Calculated properties

CCSD(T)//PBE0-D3(BJ) predicts that the gas-phase reaction SnMe3(O2CH) → SnMe3 + O2CH (remark: not checked against measurements; a large T1 diagnostic; the program warned about an electronic state) has a bond strength as the dissociation enthalpy at T = 298 K of 421.5 kJ mol⁻¹.